Within r2SCAN meta-GGA, C on a Si site at the Σ5 (310)[001] symmetric tilt grain boundary of CaF2-type CoSi<sub>2</sub> (one solute atom per 0.89 nm²) (remark: not checked against measurements) is found to have a segregation energy at the most stable site, relative to a substitutional site in bulk CoSi<sub>2</sub> (negative = favorable segregation) of -2.13 eV.